Computed values

Pd5B2 in contact with 4H-SiC(000-1); r2SCAN with HSE06 band edges (remark: this method failed its lab check); n-type SBH: 1.46 eV; p-type SBH: 1.68 eV
In on Cd2SeTe(001); r2SCAN with HSE06 band edges (remark: this method failed a lab check: a barrier's change between two contacts on one III–V crystal; this method failed a lab check: a barrier's change between two nitrides or other such compounds on Si or Ge); n-type SBH: -0.12 eV; p-type SBH: 1.22 eV
hexagonal V2AlC(0001) contact to tetragonal Ga2AsP(100) [zincblende (110)]; r2SCAN+rVV10 with HSE06 band edges (remark: this method failed a lab check: a barrier's change between two metals on one substrate); n-type SBH: 0.84 eV; p-type SBH: 0.92 eV
GaN(0001) contacted by Pd(001), with hydrogen in an interstitial site at the interface, 1.42×10¹⁴ atoms/cm²; DFT-r2SCAN (remark: the cell has a built-in field; a lone dopant may differ; an idealized interface; this method failed its lab check on Si and Ge); barrier height for electrons (ΦB,n): 1.32 eV; hole Schottky barrier height: 1.03 eV
Eu in contact with AlGaSb2(110); r2SCAN with HSE06 band edges (remark: this method failed a lab check: a barrier's change between two contacts on one III–V crystal; this method failed a lab check: a barrier's change between two nitrides or other such compounds on Si or Ge); n-type SBH: 0.26 eV; p-type SBH: 0.59 eV
Cr3Ga on 3C-SiC(001); r2SCAN with HSE06 band edges (remark: this method failed its lab check); n-type SBH: 0.24 eV; p-type SBH: 1.98 eV
α-Ta(110) contact to rhombohedral LiTaO3(11-20); r2SCAN+rVV10 with HSE06 band edges (remark: this method failed a lab check: a barrier's change between two metals on one substrate); n-type SBH: 0.89 eV; p-type SBH: 4.36 eV
LaAlO3(10−14) (rhombohedral perovskite type) with a Sb(0001) overlayer; r2SCAN+rVV10 with HSE06 band edges; n-type SBH: 2.00 eV
R-3m PtCoO2(11-20) on Pnma Ca2Ge(100); r2SCAN+rVV10 with HSE06 band edges (remark: this method failed a lab check: a barrier's change between two metals on one substrate); n-type SBH: 0.70 eV; p-type SBH: -0.01 eV
ScP on AlGaN2(000-1); r2SCAN with HSE06 band edges (remark: this method failed its lab check); n-type SBH: 0.60 eV; p-type SBH: 3.58 eV
trigonal TiTe2(0001) contact to cubic ZnS(111)A; r2SCAN+rVV10 with HSE06 band edges (remark: this method failed a lab check: a barrier's change between two metals on one substrate); n-type SBH: 2.85 eV; p-type SBH: 0.56 eV
Zr3Fe on GaN(000-1); r2SCAN with HSE06 band edges (remark: this method failed its lab check); n-type SBH: -0.37 eV; p-type SBH: 3.53 eV
Nb3Rh on BP(001); r2SCAN with HSE06 band edges (remark: this method failed its lab check); n-type SBH: 1.14 eV; p-type SBH: 0.80 eV
cubic YSb(100) contact to trigonal Hf2N2S(0001); r2SCAN+rVV10 with HSE06 band edges (remark: this method failed a lab check: a barrier's change between two metals on one substrate); n-type SBH: 0.09 eV; p-type SBH: 1.66 eV
ErAu in contact with 4H-SiC(0001); r2SCAN with HSE06 band edges (remark: this method failed its lab check; 4f levels left out); n-type SBH: 1.45 eV; p-type SBH: 1.68 eV
ZnTiO3(0001) (ilmenite type) with an Os(0001) overlayer; r2SCAN+rVV10 with HSE06 band edges; n-type SBH: 2.15 eV
C49-TiSi2(010)/Si(001):Co_Ti, interface site, 1.69×10¹⁴ atoms/cm²; DFT-r2SCAN (remark: another sort of site lies lower; a lone dopant may differ; an idealized interface; this method failed its lab check); barrier height for electrons (ΦB,n): 0.44 eV; hole Schottky barrier height: 0.34 eV
Ti5Si3 in contact with Si(111), with interfacial As; r2SCAN with HSE06 band edges (remark: this method failed its lab check); n-type SBH: 0.37 eV; p-type SBH: 0.75 eV
ScRu in contact with c-BN(001); r2SCAN with HSE06 band edges (remark: this method failed its lab check); n-type SBH: 3.01 eV; p-type SBH: 2.77 eV
Ni(111) on Pb-ended PbTiO3(100) (tetragonal perovskite structure); r2SCAN+rVV10 with HSE06 band edges; n-type SBH: 1.24 eV
CaAg in contact with Si(001); r2SCAN with HSE06 band edges (remark: this method failed its lab check); n-type SBH: 0.11 eV; p-type SBH: 1.01 eV
cubic ScS(100) contact to orthorhombic SiSe2(010); r2SCAN+rVV10 with HSE06 band edges (remark: this method failed a lab check: a barrier's change between two metals on one substrate); n-type SBH: 0.25 eV; p-type SBH: 2.40 eV
Sc3RuC4 in contact with InAlAs2(001); r2SCAN with HSE06 band edges (remark: this method failed its lab check); n-type SBH: 0.50 eV; p-type SBH: 0.86 eV
MnAs in contact with Si(110); r2SCAN with HSE06 band edges (remark: this method failed its lab check); n-type SBH: 0.44 eV; p-type SBH: 0.68 eV
Ta2B on Ge(111); r2SCAN with HSE06 band edges (remark: this method failed its lab check); n-type SBH: 0.51 eV; p-type SBH: 0.15 eV
Ni2Ge in contact with c-BN(110); r2SCAN with HSE06 band edges (remark: this method failed its lab check); n-type SBH: 2.75 eV; p-type SBH: 3.03 eV
V(110) on AlF3(01−12) (rhombohedral trifluoride structure); r2SCAN+rVV10 with HSE06 band edges; n-type SBH: 3.22 eV
tetragonal Nb4N5(001) contact to tetragonal BaHI(001); r2SCAN+rVV10 with HSE06 band edges (remark: this method failed a lab check: a barrier's change between two metals on one substrate); n-type SBH: 0.31 eV; p-type SBH: 3.19 eV
hexagonal Tb(0001) contact to rhombohedral KLaO2(0001); r2SCAN+rVV10 with HSE06 band edges (remark: this method failed a lab check: a barrier's change between two metals on one substrate; 4f levels left out); n-type SBH: 4.39 eV; p-type SBH: 0.74 eV
Hf2Ga3 in contact with SiGe(110); r2SCAN with HSE06 band edges (remark: this method failed its lab check); n-type SBH: 0.59 eV; p-type SBH: 0.45 eV
RhSi in contact with CdSe(000-1); r2SCAN with HSE06 band edges (remark: this method failed a lab check: a barrier's change between two contacts on one III–V crystal; this method failed a lab check: a barrier's change between two nitrides or other such compounds on Si or Ge); n-type SBH: -0.01 eV; p-type SBH: 1.42 eV
hexagonal Co(0001) contact to cubic GaSb(110); r2SCAN+rVV10 with HSE06 band edges (remark: this method failed a lab check: a barrier's change between two metals on one substrate); n-type SBH: 0.40 eV; p-type SBH: 0.22 eV